DFT results

compound & symmetry & system & method & result & measured \\
\hline
RbPdAuCl4 & C2/c & - & r2SCAN & E$_{form}$ -1.03 eV/atom & - \\
rhombohedral calcium uranate & - & - & r2SCAN & bulk modulus 154 GPa & - \\
rhombohedral YKO$_2$ & R-3m, No. 166 & - & r²SCAN+rVV10 & mean atomic volume 15.8 Å³/atom & - \\
rhombohedral AlScN$_2$ & R-3m, No. 166 & compare: mixture & LDA & V$_{LDA}$ 9.49 Å³/atom; LDA-calculated formation enthalpy ΔH$_f$ at 0 K -1.865 eV/atom & - \\
fersmite (calcium metaniobate) & - & - & the Bethe-Salpeter equation (on r²SCAN's bands) & lowest singlet exciton binding energy from the Bethe–Salpeter equation 1.173 eV; energy spacing from the lowest singlet exciton (S$_1$) to the first nondark one 0.000 meV; E(S$_1$) − E(T$_1$) 129.6 meV & - \\
cubic Fe$_4$LaSi$_{12}$ & Im-3, No. 204 & - & r2SCAN & mean atomic volume 16.8 Å³/atom & - \\
rhombohedral Hf$_2$BiTlO$_6$ & R3, No. 146 & - & HSE06 & calculated minimum vertical gap between the valence and conduction bands 3.26 eV & - \\
monoclinic WMnZnBr$_7$ & C2, No. 5 & - & r²SCAN+U+rVV10 & calculated energy band gap 3.44 eV & - \\
tetragonal TlMn$_2$AsTe & I4mm, No. 107 & - & r2SCAN & energetic preference for ferromagnetism over the lowest-lying alternative ordering -393 meV per magnetic atom & - \\
ZnTe & P42/mnm & - & HSEsol & calculated minimum vertical gap between the valence and conduction bands 2.33 eV; D$_{calc}$ 5.44 g/cc & ZnTe (F-43m): band gap = 2.3 eV (bulk); ZnTe (sphalerite type, F-43m): density = 5.641 g/cm³ (298 K, X-ray diffraction) \\
rhombohedral InCo$_{18}$ & R-3, No. 148 & - & r2SCAN & D$_{calc}$ 9.09 g/cc; atomisation energy per atom 4.54 eV/atom; electronic density of states at the Fermi level N(E$_F$) 0.64 per eV per atom & - \\
rhombohedral cesium hexafluorotantalate (CsTaF$_6$) & R-3, No. 148 & - & r2SCAN & E$_{form}$ -3.55 eV/atom & - \\